Computed values

In–N bond cleavage in In(NH2)2(NH3)-NHIn(NH2)2(NH3) (a cluster model of InN) by HF together with H3O⁺ in aqueous solution, 3 more waters included explicitly, 1 mol dm⁻³ etchant with its components already associated, metal first takes up the new ligand / PBE0-D3(BJ)/SMD//B3LYP-D4 (remark: this method missed its lab check; the change with temperature is unreliable; the metal has fewer neighbors than in many solids, so may react far more easily than its film; the metal may hold too few waters; ωB97M-V's barriers on metals are below measured ones; forms with a further bridge, which can be much lower, were left out) / log10 of the reaction rate per bond in 1/s from the Eyring equation at 80 °C with the preassociated etchant complex at 1 M 1.0
the aqueous oxidation of the Si-H bond of Si(SiH3)(SnH3)(OH)-H (a cluster model of SiGeSn) by H2O2, 3 further explicit waters, etchant at 1 mol/L, one-step oxidation / r2SCAN-D4/SMD//B3LYP-D4 (remark: this method missed its lab check; the change with temperature is unreliable; another saddle is lower in this method; a lower path may exist) / log10 of the Eyring rate constant per bond (s⁻¹) at 80 °C and 1 M etchant -2.9
the aqueous cleavage of the Si-Ge bond of SiH2(GeH3)-GeH3 (a cluster model of SiGe) by OH⁻, 2 further explicit waters, etchant at 1 mol/L, associative path / ωB97M-V/C-PCM//B3LYP-D4 (remark: this method missed its lab check; the change with temperature is unreliable; ωB97M-V's barriers for Ge and SiGe are far above those from measured etch rates) / log10 of the Eyring rate constant per bond (s⁻¹) at 80 °C and 1 M etchant 6.5
Si–O bond scission in Si(OH)2F-OSi(OH)3, a molecular model of SiO2, via acidic hydrolysis with H3O⁺ in water, no further explicit solvent waters, etchant at 1 M, associative pathway / PBE0-D3(BJ)/SMD//B3LYP-D4 (remark: this method missed its lab check; the change with temperature is unreliable; with so few waters the barrier may be far off) / log10 of the Eyring rate constant per bond (s⁻¹) at 80 °C and 1 M etchant -2.5 / log10 of the Eyring rate constant per bond (s⁻¹) at 160 °C and 1 M etchant 0.2
the aqueous cleavage of the Hf-N bond of HfF3-NHHf(OH)3 (a cluster model of the oxidised surface of a nitride of Hf) by HCl, 3 further explicit waters, etchant at 1 mol/L, its parts already together, a path on which the metal first binds the new group / LC-ωPBE-D3(BJ)/SMD//B3LYP-D4 (remark: this method missed its lab check; the change with temperature is unreliable; the metal has fewer neighbors than in many solids, so may react far more easily than its film; the metal may hold too few waters; ωB97M-V's barriers on metals are below measured ones; forms with a further bridge, which can be much lower, were left out) / log10 of the reaction rate per bond in 1/s from the Eyring equation at 80 °C with the preassociated etchant complex at 1 M 2.5
cleavage of the Si-N bond in SiF3-N(SiH3)2 (Si3N4 cluster model) by aqueous F⁻ in the presence of NH4⁺, 3 more waters included explicitly, 1 mol dm⁻³ etchant with its components already associated, proceeds associatively / LC-ωPBE-D3(BJ)/SMD//B3LYP-D4 (remark: this method missed its lab check; the change with temperature is unreliable; ωB97M-V's Si-N barriers are far below those from measured etch rates) / log10 of the reaction rate per bond in 1/s from the Eyring equation at 80 °C with the preassociated etchant complex at 1 M 7.1
the aqueous cleavage of the Si-N bond of Si(CH3)(NH2)2-NHSiH3 (a cluster model of SiCN) by OH⁻ with N(CH3)4⁺, 3 further explicit waters, etchant at 1 mol/L, its parts already together, associative path / r2SCAN-D4/SMD//B3LYP-D4 (remark: this method missed its lab check; the change with temperature is unreliable; ωB97M-V's Si-N barriers are far below those from measured etch rates) / log10 of the reaction rate per bond in 1/s from the Eyring equation at 80 °C with the preassociated etchant complex at 1 M 0.8
reaction of Zr(OH)3-NHZr(OH)3 (a model cluster for the oxidized zirconium nitride surface) with H2O2 in water that breaks the Zr–N bond without O–O cleavage, 3 additional explicit waters, etchant concentration 1 mol/L, via initial coordination of the entering group to the metal / LC-ωPBE-D3(BJ)/SMD//B3LYP-D4 (remark: this method missed its lab check; the change with temperature is unreliable; the metal has fewer neighbors than in many solids, so may react far more easily than its film; the metal may hold too few waters; ωB97M-V's barriers on metals are below measured ones; forms with a further bridge, which can be much lower, were left out) / log10 of the Eyring rate constant per bond (s⁻¹) at 80 °C and 1 M etchant 3.7
Hf-N cleavage by aqueous OH⁻ etchant on surface-oxidized Hf nitride (surface cluster model HfF3-NH2), hydrolysis in 1 M etchant with 3 extra explicit solvent waters / LC-ωPBE-D3(BJ)/SMD//B3LYP-D4 (remark: this method missed its lab check; the change with temperature is unreliable; the metal has fewer neighbors than in many solids, so may react far more easily than its film; the metal may hold too few waters; ωB97M-V's barriers on metals are below measured ones) / log10 of the Eyring rate constant per bond (s⁻¹) at 80 °C and 1 M etchant 4.3
aqueous-phase H3O⁺-promoted hydrolysis of the Si–O linkage in a Si(NH2)(OH)2-OSiH3 cluster representing silicon oxynitride, 3 additional explicit H₂O, etchant at 1 mol L⁻¹, associative reaction path / ωB97M-V/C-PCM//B3LYP-D4 (remark: this method missed its lab check; probably overstates the barrier, as another protonated group would leave first) / log10 of the Eyring rate constant per bond (s⁻¹) at 25 °C and 1 M etchant 7.7
breaking of the Al-P bond in a cluster model of AlP, AlCl2(H2O)-PH2, on reaction with H3PO4 in the aqueous phase, 3 additional explicit waters, etchant concentration 1 mol/L, via initial coordination of the entering group to the metal / r2SCAN-D4/SMD//B3LYP-D4 (remark: this method missed its lab check; the change with temperature is unreliable; the vibrations don't confirm a saddle; the metal has fewer neighbors than in many solids, so may react far more easily than its film; the metal may hold too few waters; ωB97M-V's barriers on metals are below measured ones) / log10 of the Eyring rate constant per bond (s⁻¹) at 80 °C and 1 M etchant 7.0 / log10 of the Eyring rate constant per bond (s⁻¹) at 160 °C and 1 M etchant 8.1
Ge–Si bond scission in GeH(OH)2-SiH3, a molecular model of SiGe, via acidic hydrolysis with H3O⁺ in water, 1 M etchant, +3 explicit H2O, dissociative route / PBE0-D3(BJ)/SMD//B3LYP-D4 (remark: this method missed its lab check; the change with temperature is unreliable; probably too high, as the hydronium must stay beside the bond; ωB97M-V's barriers for Ge and SiGe are far above those from measured etch rates) / log10 of the Eyring rate constant per bond (s⁻¹) at 80 °C and 1 M etchant -18.0 / log10 of the Eyring rate constant per bond (s⁻¹) at 160 °C and 1 M etchant -14.1